crystal  space group  case  method  remark  result
hafnium tin carbide MAX phase  -  -  r2SCAN meta-GGA  -  Tc (μ* = 0.10) 0.90 K; Tc (μ* = 0.16) 0.16 K
Li2NiO3  C2/m  temp. 300 K  r2SCAN+U  -  ω at 50% κph accumulation (100 nm grains) 150 cm⁻¹; ω at 90% κph accumulation (100 nm grains) 366 cm⁻¹
vanadium monoxide (VO)  Pmmn  temp. 600 K  r2SCAN+U  -  cubic-to-harmonic force ratio in percent at classical thermal displacements 23; Γ_4ph as a percentage of Γ_total for heat-carrying phonons 12; wave-like tunneling share of κL in percent 1
Mg2O4Pd  Imma  -  r2SCAN + spin-orbit coupling  The undoped crystal's own electrons and holes change the coefficient by 10 μV/K or more up to 10¹⁹ per cm³ at 900 K, and the second set's often at heavier doping and lower temperature too. Those values hang on the gap, and on giving electrons and holes the same relaxation time. r2SCAN usually makes a gap too narrow. HSE06 gives these bands a gap of 2.47 eV  Seebeck coefficient at zero doping and 600 K with 1/τ(E) ∝ DOS(E) -503 uV/K; Seebeck coefficient at zero doping and 900 K with 1/τ(E) ∝ DOS(E) -324 uV/K